Calculated properties

Within HISS, H interstitial near the amorphous HfO<sub>2</sub>/amorphous InGaZn<sub>4</sub>O<sub>7</sub> interface (within amorphous HfO<sub>2</sub>, 4.7 Å off interface 1, attached to 1 O in charge state q = +1, to 3 Hf in charge state q = -1) (remark: one site in one model; a metastable level in HSE06; the same calculation in HSE06 missed its lab check) is found to have a trap energy E<sub>T</sub> − E<sub>V</sub> for the 0/-1 transition, with respect to the a-InGaZn<sub>4</sub>O<sub>7</sub> valence band of 1.70 eV.